PET-OMat-S (machine-learned potential) predicts that Ti5TaC4Si2 in P-3m1 has a formation energy of -0.85 eV/atom.